Calculated properties

| formula | space group | case | experimental value | functional | remark | result |
|---|---|---|---|---|---|---|
| wurtzite GaN | P63mc | Br on N's site, charge +2, no free-carrier scattering, 1e20 defects/cm³, averaged over directions | - | PBEsol (partly with r2SCAN force constants) + T-matrix and Boltzmann transport | the same calculation in r2SCAN missed its lab check on dopants that give free carriers; the defect's scattering is probably a little low | κ_ph at T = 200 K 137 W m-1 K-1; κ_ph at T = 400 K 73.1 W m-1 K-1; κ_ph at T = 600 K 52.9 W m-1 K-1 |
| rhombohedral ZnInGaO4 | R3m, no. 160 | Li substitutional on Zn, ordered model, charge -1, no free-carrier scattering, 1e20 defects/cm³, averaged over directions | - | PBEsol (partly with r2SCAN force constants) + T-matrix and Boltzmann transport | the same calculation in r2SCAN missed its lab check on dopants that give free carriers; the defect's scattering is probably a little low; the real, disordered material conducts heat much less well | κ_ph at T = 200 K 34.9 W m-1 K-1; κ_ph at T = 400 K 15.0 W m-1 K-1; κ_ph at T = 600 K 9.51 W m-1 K-1 |
| zinc-blende GaP | - | B substitutional on P, charge -2, no free-carrier scattering, 1e20 defects/cm³ | - | HSE06 (partly with r2SCAN force constants) + T-matrix and Boltzmann transport | the same calculation in r2SCAN missed its lab check on dopants that give free carriers; the defect's scattering is probably a little low | κ_ph at T = 200 K 136 W m-1 K-1; κ_ph at T = 400 K 64.7 W m-1 K-1; κ_ph at T = 600 K 41.3 W m-1 K-1 |
| cubic GaAs | - | Be substitutional on Ga, charge -1, no free-carrier scattering, 1e20 defects/cm³ | - | HSE06 (partly with r2SCAN force constants) + T-matrix and Boltzmann transport | the same calculation in r2SCAN missed its lab check on dopants that give free carriers; the defect's scattering is probably a little low | κ_ph at T = 200 K 52.9 W m-1 K-1; κ_ph at T = 400 K 26.9 W m-1 K-1; κ_ph at T = 600 K 17.9 W m-1 K-1 |
| wurtzite AlN | - | Sr substitutional on Al, charge -1, no free-carrier scattering, 1e20 defects/cm³, averaged over directions | - | r2SCAN + T-matrix and Boltzmann transport | this method missed its lab check on dopants that give free carriers; the defect's scattering is probably a little low | κ_ph at T = 200 K 153 W m-1 K-1; κ_ph at T = 400 K 94.1 W m-1 K-1; κ_ph at T = 600 K 69.7 W m-1 K-1 |
| α-Al2O3 | R-3c | N on O's site, neutral, 1 unpaired electron, 1e20 defects/cm³, averaged over directions | - | PBEsol (partly with r2SCAN force constants) + T-matrix and Boltzmann transport | the same calculation in r2SCAN missed its lab check; leaves out scattering by the defect's spin or reorientation | κ_ph at T = 200 K 66.8 W m-1 K-1; κ_ph at T = 400 K 24.5 W m-1 K-1; κ_ph at T = 600 K 15.6 W m-1 K-1 |
| cubic BAs | F-43m, no. 216 | Zn substitutional on B, charge -1, no free-carrier scattering, 1e20 defects/cm³ | - | PBEsol (partly with r2SCAN force constants) + T-matrix and Boltzmann transport | the same calculation in r2SCAN missed its lab check on dopants that give free carriers | κ_ph at T = 200 K 212 W m-1 K-1; κ_ph at T = 400 K 132 W m-1 K-1; κ_ph at T = 600 K 102 W m-1 K-1 |
| c-Si | - | Se substitutional, charge +2, no free-carrier scattering, 1e20 defects/cm³ | - | PBEsol (partly with r2SCAN force constants) + T-matrix and Boltzmann transport | the same calculation in r2SCAN missed its lab check on dopants that give free carriers; from a small supercell, whose images affect the defect strongly | κ_ph at T = 200 K 114 W m-1 K-1; κ_ph at T = 400 K 57.2 W m-1 K-1; κ_ph at T = 600 K 38.9 W m-1 K-1 |
| 4H-SiC | P63mc | Mg on Si's site, 4H polytype, quasi-cubic (k) Si site, charge -2, no free-carrier scattering, 1e20 defects/cm³, averaged over directions | - | r2SCAN + T-matrix and Boltzmann transport | this method missed its lab check on dopants that give free carriers; the defect's scattering is probably a little low | κ_ph at T = 200 K 576 W m-1 K-1; κ_ph at T = 400 K 201 W m-1 K-1; κ_ph at T = 600 K 125 W m-1 K-1 |
| zinc-blende AlAs | - | H substitutional on As, neutral, H relaxed off the site, like an interstitial beside a vacancy, 1e20 defects/cm³ | - | HSE06 (partly with r2SCAN force constants) + T-matrix and Boltzmann transport | the same calculation in r2SCAN missed its lab check | κ_ph at T = 200 K 36.7 W m-1 K-1; κ_ph at T = 400 K 23.1 W m-1 K-1; κ_ph at T = 600 K 17.6 W m-1 K-1 |
| cubic C | Fd-3m, no. 227 | Au substitutional, neutral, 3 unpaired electrons, 1e20 defects/cm³ | - | r2SCAN + T-matrix and Boltzmann transport | this method missed its lab check; leaves out scattering by the defect's spin or reorientation | κ_ph at T = 200 K 485 W m-1 K-1; κ_ph at T = 400 K 444 W m-1 K-1; κ_ph at T = 600 K 403 W m-1 K-1 |
| zinc-blende BN | - | As interstitial defect, charge -1, no free-carrier scattering, 1e20 defects/cm³ | - | r2SCAN + T-matrix and Boltzmann transport | this method missed its lab check on dopants that give free carriers; the defect's scattering is probably a little low | κ_ph at T = 200 K 415 W m-1 K-1; κ_ph at T = 400 K 222 W m-1 K-1; κ_ph at T = 600 K 193 W m-1 K-1 |
| zinc-blende InP | - | Ag substitutional on In, charge -2, no free-carrier scattering, 1e20 defects/cm³ | - | r2SCAN + T-matrix and Boltzmann transport | this method missed its lab check on dopants that give free carriers; the defect's scattering is probably a little low; the change in the bonds probably reaches beyond the atoms calculated | κ_ph at T = 200 K 43.6 W m-1 K-1; κ_ph at T = 400 K 23.7 W m-1 K-1; κ_ph at T = 600 K 15.9 W m-1 K-1 |
| monoclinic Ga2O3 | - | Hf substitutional on Ga, octahedral Ga site, charge +1, no free-carrier scattering, 1e20 defects/cm³, averaged over directions | - | PBEsol (partly with r2SCAN force constants) + T-matrix and Boltzmann transport | the same calculation in r2SCAN missed its lab check on dopants that give free carriers; the defect's scattering is probably a little low | κ_ph at T = 200 K 20.0 W m-1 K-1; κ_ph at T = 400 K 10.1 W m-1 K-1; κ_ph at T = 600 K 6.91 W m-1 K-1 |
| beta-Si3N4 | P63/m, no. 176 | Mg substitutional on Si, charge -2, no free-carrier scattering, 1e20 defects/cm³, averaged over directions | - | r2SCAN + T-matrix and Boltzmann transport | this method missed its lab check on dopants that give free carriers; the defect's scattering is probably a little low; this method makes the pure crystal's conductivity far too high | κ_ph at T = 200 K 161 W m-1 K-1; κ_ph at T = 400 K 81.9 W m-1 K-1; κ_ph at T = 600 K 56.5 W m-1 K-1 |
| cubic GaSb | - | H substitutional on Sb, charge -2, H relaxed off the site, like an interstitial beside a vacancy, no free-carrier scattering, 1e20 defects/cm³ | - | HSE06 (partly with r2SCAN force constants) + T-matrix and Boltzmann transport | the same calculation in r2SCAN missed its lab check on dopants that give free carriers; the defect's scattering is probably a little low; from a small supercell, whose images affect the defect strongly; rough, as an atom is too loosely held to be harmonic | κ_ph at T = 200 K 11.5 W m-1 K-1; κ_ph at T = 400 K 7.73 W m-1 K-1; κ_ph at T = 600 K 6.03 W m-1 K-1 |
| MgO | Fm-3m | Ga on Mg's site, charge +1, no free-carrier scattering, 1e20 defects/cm³ | - | PBEsol (partly with r2SCAN force constants) + T-matrix and Boltzmann transport | the same calculation in r2SCAN missed its lab check on dopants that give free carriers; the defect's scattering is probably a little low | κ_ph at T = 200 K 64.9 W m-1 K-1; κ_ph at T = 400 K 33.3 W m-1 K-1; κ_ph at T = 600 K 21.6 W m-1 K-1 |
| monoclinic HfO2 | P21/c | In on Hf's site, charge -1, no free-carrier scattering, 1e20 defects/cm³, averaged over directions | - | PBEsol (partly with r2SCAN force constants) + T-matrix and Boltzmann transport | the same calculation in r2SCAN missed its lab check on dopants that give free carriers; the defect's scattering is probably a little low; the host's anharmonic force constants fit less well than usual | κ_ph at T = 200 K 20.0 W m-1 K-1; κ_ph at T = 400 K 9.17 W m-1 K-1; κ_ph at T = 600 K 6.16 W m-1 K-1 |
| c-BP | - | Mg interstitial defect, charge +2, no free-carrier scattering, 1e20 defects/cm³ | - | r2SCAN + T-matrix and Boltzmann transport | this method missed its lab check on dopants that give free carriers | κ_ph at T = 200 K 402 W m-1 K-1; κ_ph at T = 400 K 180 W m-1 K-1; κ_ph at T = 600 K 125 W m-1 K-1 |
| m-ZrO2 | - | averaged over directions | thermal conductivity = 7.1 W/(m K) (monoclinic, ceramic, 298 K) | HSE06 (partly with r2SCAN force constants) + Boltzmann transport (3- and 4-phonon and isotope scattering) | not checked against measurements; the host's anharmonic force constants fit less well than usual | κ_ph at T = 200 K 18.4 W m-1 K-1; κ_ph at T = 300 K 11.1 W m-1 K-1; κ_ph at T = 400 K 8.18 W m-1 K-1; κ_ph at T = 600 K 5.59 W m-1 K-1 |
| diamond-cubic Ge | - | Si interstitial defect, charge +2, no free-carrier scattering, 1e20 defects/cm³ | - | HSE06 (partly with r2SCAN force constants) + T-matrix and Boltzmann transport | the same calculation in r2SCAN missed its lab check on dopants that give free carriers; from a small supercell, whose images affect the defect strongly | κ_ph at T = 200 K 69.1 W m-1 K-1; κ_ph at T = 400 K 35.5 W m-1 K-1; κ_ph at T = 600 K 24.3 W m-1 K-1 |
| w-InN | - | N vacancy, charge +3, no free-carrier scattering, 1e20 defects/cm³, averaged over directions | - | r2SCAN + T-matrix and Boltzmann transport | this method missed its lab check on dopants that give free carriers; the defect's scattering is probably a little low; a lower structure may have been missed; this charge state may not be the stable one | κ_ph at T = 200 K 52.1 W m-1 K-1; κ_ph at T = 400 K 32.7 W m-1 K-1; κ_ph at T = 600 K 24.3 W m-1 K-1 |
| bixbyite In2O3 | Ia-3, no. 206 | Hf substitutional on In, C2-symmetric In site, charge +1, no free-carrier scattering, 1e20 defects/cm³ | - | HSE06 (partly with r2SCAN force constants) + T-matrix and Boltzmann transport | the same calculation in r2SCAN missed its lab check on dopants that give free carriers; the defect's scattering is probably a little low | κ_ph at T = 200 K 20.5 W m-1 K-1; κ_ph at T = 400 K 8.98 W m-1 K-1; κ_ph at T = 600 K 6.06 W m-1 K-1 |
| zinc-blende Ge0.5Si0.5 | - | O substitutional on Ge, ordered model, neutral, O relaxed off the site, like an interstitial beside a vacancy, 1e20 defects/cm³ | - | HSE06 (partly with r2SCAN force constants) + T-matrix and Boltzmann transport | the same calculation in r2SCAN missed its lab check; from a small supercell, whose images affect the defect strongly; the real, disordered material conducts heat much less well | κ_ph at T = 200 K 46.9 W m-1 K-1; κ_ph at T = 400 K 28.4 W m-1 K-1; κ_ph at T = 600 K 22.1 W m-1 K-1 |
| cubic AlP | - | As substitutional on P, neutral, 1e20 defects/cm³ | - | PBEsol (partly with r2SCAN force constants) + T-matrix and Boltzmann transport | the same calculation in r2SCAN missed its lab check | κ_ph at T = 200 K 77.9 W m-1 K-1; κ_ph at T = 400 K 39.4 W m-1 K-1; κ_ph at T = 600 K 26.4 W m-1 K-1 |